| Compound | Space group | System | Theory | Remark | E_f [eV] |
|---|---|---|---|---|---|
| Sr3YZn4 | P4/mmm | neutral V_Zn (5-fold site), 32-atom supercell, referenced to the pure elements | r²SCAN | - | 1.17 |
| Ag2Se8Sn3 | C2/m | neutral Ag_Sn (site 1 of 2), 26-atom supercell, referenced to the pure elements | HSE | doubtful: it includes the strain energy of another functional's geometry | 0.70 |
| perovskite CrO3Sc | - | neutral V_Sc, 40-atom supercell, referenced to the pure elements | GGA-PBEsol | not the ground state | 6.92 |
| WMo14Al | P4/mmm | neutral O interstitial, 32-atom cell, from the pure elements | r²SCAN | - | -1.86 |
| Ge5Ni2Pt3Ti5 | C2 | neutral V_Ti (site 2 of 3), 30-atom supercell, referenced to the pure elements | HSE | doubtful: it includes the strain energy of another functional's geometry | 4.63 |
| LaO6Sr2Ta | P21/c | neutral V_O (site 1 of 3), 40-atom supercell, referenced to the pure elements | r²SCAN | - | 6.92 |
| GePt4Si3Ti4 | R3m | neutral V_Ti (site 1 of 4), 36-atom supercell, referenced to the pure elements | r²SCAN | - | 4.58 |
| PbCl2-type CaF2 | - | neutral F_i, supercell size: 48 atoms, chemical potential limit: Ca-rich | HSE | - | 7.54 |
| S5Se5Ta2W3 | Cm | neutral W_i, 30-atom supercell, referenced to the pure elements | optB88-vdW | doubtful: it includes the strain energy of another functional's geometry | 1.66 |
| C3V4 | Cmmm | neutral H_i, supercell size: 28 atoms, chemical potential limit: C-rich | DFT-LDA | doubtful: it includes the strain energy of another functional's geometry | -0.97 |
| Al10Cu2Pt3 | I4/mmm | neutral H_i, 30-atom supercell, referenced to the pure elements | GGA-PBEsol | - | 0.45 |
| Cu2MgO4 | Imma | neutral V_O (next to 3 Cu and 1 Mg), 28-atom supercell, referenced to the pure elements | r²SCAN | doubtful | 0.25 |
| K3BiO4 | P-1 | neutral O vacancy (site 1 of 4), 32-atom cell, from the pure elements | r²SCAN+D3(BJ) | - | 1.64 |
| CoScSi2Ti | C2/m | neutral Ti_Si (3-fold site), 30-atom supercell, referenced to the pure elements | r²SCAN+rVV10 | - | 2.44 |
| Mo3Se2Te6Ti | P3m1 | neutral V_Te (site 3 of 6), 36-atom supercell, referenced to the pure elements | vdW-DF-C09 | doubtful: it includes the strain energy of another functional's geometry | 2.94 |
| LaIrAl | Pnma | neutral Al-on-La antisite, 24-atom cell, from the pure elements | rMS-RPBEl | doubtful: it includes the strain energy of another functional's geometry | 1.18 |
| Ag5Pt | P4/mmm | neutral V_Ag (site 2 of 3), supercell size: 24 atoms, chemical potential limit: Pt-rich | r²SCAN+D3(BJ)-ATM | - | 0.91 |
| rock-salt ScP | Fm-3m | neutral P vacancy, 32-atom cell, P-rich | r²SCAN | - | 3.23 |
| Pt4SSe4Te3 | Cm | neutral S_Pt (next to 5 Se and 1 Te), 24-atom supercell, referenced to the pure elements | BEEF-vdW | doubtful: it includes the strain energy of another functional's geometry | 1.93 |
| CoCu3Ni4 | P2/m | neutral V_Ni (next to 4 Co, 2 Cu and 6 Ni), 32-atom supercell, referenced to the pure elements | r²SCAN | - | 1.66 |
| As3In8P5 | P3m1 | neutral In_i, 48-atom supercell, referenced to the pure elements | MACE-MPA-0 (machine-learned potential) | - | 2.03 |
| Au3In2Sb | C2/m | neutral H_i, 36-atom supercell, referenced to the pure elements | r²SCAN | - | 0.85 |
| AlCuGa4Te8 | P-42m | neutral Cu_Ga, 28-atom supercell, referenced to the pure elements | GGA-PBEsol | - | 0.94 |
| CaMo2O4 | Cmcm | neutral V_Ca, 42-atom supercell, referenced to the pure elements | r²SCAN | - | 3.03 |
| MoTa7 | P2/m | neutral Ta_Mo, supercell size: 32 atoms, chemical potential limit: Ta-rich | HSE | doubtful: it includes the strain energy of another functional's geometry | -0.19 |
| GeSi5 | C222 | neutral Si vacancy (site 2 of 7), 48-atom cell, Si-rich | MS-PBEl | doubtful: it includes the strain energy of another functional's geometry | 3.93 |
| CuHgInTe3 | Cm | neutral Te_i, 36-atom supercell, referenced to the pure elements | rev-vdW-DF2 | doubtful: it includes the strain energy of another functional's geometry | 2.09 |
| AgGa3Sr2Zn4 | P-4m2 | neutral Ag_Zn (site 3 of 3), 30-atom supercell, referenced to the pure elements | r²SCAN | - | 0.20 |
| IrNbTaTi | F-43m | neutral V_Ti, 32-atom supercell, referenced to the pure elements | HSE | doubtful: it includes the strain energy of another functional's geometry | 3.94 |
| AgGaPdPt | P4mm | neutral Pt_Pd, 32-atom supercell, referenced to the pure elements | r²SCAN+SOC | doubtful: it includes the strain energy of another functional's geometry | 0.11 |
| Heusler ZrAu2In | Fm-3m | neutral O interstitial, 32-atom cell, from the pure elements | MACE-MPA-0 (machine-learned potential) | - | -1.46 |
| Cd3O8Sn2Zn | Pm | neutral Zn_Sn (site 2 of 2), 28-atom supercell, referenced to the pure elements | HSE | doubtful: it includes the strain energy of another functional's geometry | 5.51 |